Formula, Method, Remark, Result
Cmcm Zr3AlN(001) on P213 CoSi(100), r2SCAN+rVV10, -, work per unit area to separate the interface into two free surfaces 3.53 J m⁻²; shortest distance across the interface 2.42 Å; Φ(Zr₃AlN) − Φ(CoSi) -0.757 eV
P4/mmm CoPt(001) on Fm-3m PbS(100), r2SCAN+rVV10, this method failed a lab check: work of separation, work per unit area to separate the interface into two free surfaces 1.94 J m⁻²
BeS(110) [F4̄3m]/K₂Te(110) [Fm3̄m] junction, r2SCAN+rVV10, -, work per unit area to separate the interface into two free surfaces 0.482 J m⁻²; shortest distance across the interface 2.52 Å; interface dipole 1.47 eV
Cmcm InI(111) on P4mm BaTiO3(110), r2SCAN+rVV10, -, work per unit area to separate the interface into two free surfaces 0.716 J m⁻²; shortest distance across the interface 2.31 Å; interface dipole 1.01 eV
B₁₃C₂(0001) [R3̄m]/BaTiO₃(100) [P4mm] junction, r2SCAN+rVV10, this method failed a lab check: work of separation, work per unit area to separate the interface into two free surfaces 2.95 J m⁻²
Ba₂PCl(101̄4) [R3̄m]/PbSe(110) [Fm3̄m] junction, r2SCAN+rVV10, -, work per unit area to separate the interface into two free surfaces 0.703 J m⁻²; shortest distance across the interface 2.58 Å; interface dipole -1.35 eV
"RuAl₂(101) [Fddd]/Ca₂Ge(001) [Pnma] junction, lattice match 2", r2SCAN+rVV10, -, work per unit area to separate the interface into two free surfaces 1.72 J m⁻²; shortest distance across the interface 2.64 Å; interface dipole 2.17 eV
Al(100) [Fm3̄m]/CaTa₄O₁₁(101̄2) [P6₃22] junction, r2SCAN+rVV10, this method failed a lab check: work of separation, work per unit area to separate the interface into two free surfaces 1.25 J m⁻²
BaMg₂P₂(0001) [P3̄m1]/BaSe₃(101) [P4̄2₁m] junction, r2SCAN+rVV10, -, work per unit area to separate the interface into two free surfaces 0.775 J m⁻²; shortest distance across the interface 2.32 Å; interface dipole -0.0123 eV
P42/mnm MoO2(100) on I-42d MgGeP2(100), r2SCAN+rVV10, this method failed a lab check: work of separation, work per unit area to separate the interface into two free surfaces 1.42 J m⁻²
La₂Si₂O₇(011) [P2₁/c]/WS₂(0001) [P6₃/mmc] junction, r2SCAN+rVV10, -, work per unit area to separate the interface into two free surfaces 0.339 J m⁻²; shortest distance across the interface 3.11 Å; interface dipole -0.463 eV
CaPtO₃(011) [Cmcm]/CdZnTe₂(001) [P4̄m2] [zincblende (100)] junction, r2SCAN+rVV10, -, work per unit area to separate the interface into two free surfaces 1.20 J m⁻²; shortest distance across the interface 1.97 Å; interface dipole 0.826 eV
NbGa₃(001) [I4/mmm]/TiN(100) [Fm3̄m] junction, r2SCAN+rVV10, -, work per unit area to separate the interface into two free surfaces 1.52 J m⁻²; shortest distance across the interface 2.13 Å; Φ(NbGa₃) − Φ(TiN) 1.57 eV
Be(0001) [P6₃/mmc]/MgO(100) [Fm3̄m] junction, r2SCAN+rVV10, this method failed a lab check: work of separation, work per unit area to separate the interface into two free surfaces 0.653 J m⁻²
"Mg(101̄0) [P6₃/mmc]/Ga₂Te₅(121) [I4/m] junction, lattice match 3", r2SCAN+rVV10, this method failed a lab check: work of separation, work per unit area to separate the interface into two free surfaces 1.12 J m⁻²
P6/mmm YSi2(10-10) on I4mm BaSrTi2O6(110) [perovskite (100)], r2SCAN+rVV10, this method failed a lab check: work of separation, work per unit area to separate the interface into two free surfaces 1.56 J m⁻²